Simulation summary

Al3InP4 (P-43m) / PBE+D3 / lowest optical phonon at the zone centre (negative if imaginary): 96.51 cm⁻¹
ZnNi3B (Pm-3m, cubic) / GGA-PBE / density of states within about 0.2 eV of the Fermi level: 0.716 states/eV per atom
ordered Hf0.75Zr0.25O2 (P-4m2, tetragonal), +1.6% biaxial strain in the (100) plane / GW (G0W0@PBE) / calculated smallest direct gap: 5.971 eV
Cu4CaLi (Cmmm, orthorhombic), +1.5% biaxial strain in the (100) plane / GGA-PBE / longest distance from Cu to its first shell of neighbours: 3.057 Å / strain normal to the (100) plane: -1.072 %
BAl3As4 (Amm2, orthorhombic), Imm2 order / PET-OMat-S (machine-learned potential) / volume: 21 Å³/atom
VNb4Ta3C4 (P3m1, trigonal) / GGA-PBEsol / volume: 13 Å³/atom
Ta5As6 (P63/mcm, hexagonal) / PW91 / density of states within about 0.4 eV of the Fermi level: 0.495 states/eV per atom
ordered CdS0.5Te0.5 (R3m, rhombohedral), +3% uniaxial strain along [1-100] / GGA-PBEsol / mean transverse strain: -1.024 %
Cd4SeTe3 (P3m1), -1% biaxial strain in the (0001) plane / r²SCAN / mean electron effective mass: 0.10 m_e
Al5CuCo (Cm, monoclinic), -1% biaxial strain in the (010) plane / GGA-PBEsol / density of states within about 0.2 eV of the Fermi level: 0.431 states/eV per atom / energy relative to the unstrained cell: 1.220 meV/atom / mean in-plane stress, positive in tension: -1.336 GPa
Al4Te2SeS (P3m1, trigonal), +1.6% biaxial strain in the (0001) plane / GW (G0W0@PBEsol) / calculated band gap: 1.5 eV
ZnMgAsF (P-6m2, hexagonal) / GGA-PBE / volume: 19 Å³/atom